DFT results

formula  system  functional  remark  arsenic-75 quadrupolar coupling constant C_Q [MHz]
GaAs  Ga(As)–Zn(Ga) center, charge 0, spin 1/2, about Cs symmetry, nucleus: As with 4 Ga at 2.45 to 2.46 Å, 8.03 Å from the atom with the most spin, mean of 2 alike  r2SCAN on HSE06 geometries  probably depends on the cell's size; rough, as it's sensitive to the k-mesh  -7.63